Simulation summary

Crystal & Symmetry & System & Theory & Remark & Result & expt. \\
\hline
Rb2PbO2 & P-1 & - & r²SCAN+rVV10 & - & volume 24.5 Å³ per atom & - \\
Nb2Cu2Be15 & R-3m & - & DFT (r2SCAN) & - & volume 9.2 Å³ per atom & - \\
Ti2VIn & P4/mmm & - & DFT-PBEsol & - & bulk modulus 126 GPa & - \\
Sr2PdO3 & Immm & start: r²SCAN & G0W0 from r²SCAN & - & least direct gap by G0W0 from r2SCAN 2.57 eV; excess of the least direct gap over the band gap by G0W0 from r2SCAN 0.40 eV & - \\
Sr3AlSb3 & Cmce & - & hybrid DFT (HSE06) & - & computed band gap 1.05 eV & band gap = 0.7 eV \\
CaAuSb (10-11) & P63/mmc & - & r²SCAN+rVV10 & - & surface energy 0.76 J/m² & - \\
K2Ga3 & I4/mmm & - & hybrid DFT (HSE06) & - & computed band gap 0.72 eV & - \\
Ca3(BO3)As & P63/mmc & - & hybrid DFT (HSE06) & - & computed least direct gap 3.05 eV & - \\
Th3NiSi2 & Pnma & - & DFT (r2SCAN) & - & density 9.58 g/cm³; energy above competing phases 22 meV/atom; cohesive energy 5.98 eV/atom; states at Fermi level 0.69 per eV per atom & - \\
CsCoF6 (100) & R-3m & - & DFT (r2SCAN) & - & surface energy 0.08 J/m² & - \\
L10 MnPd & P4/mmm & - & the RPA on formation and cohesion (on r²SCAN's orbitals) & from α-Mn & formation energy by the RPA -0.584 eV per atom & - \\
In4Sn3O12 & P-1 & - & r²SCAN+rVV10 & - & formation energy -1.90 eV per atom & - \\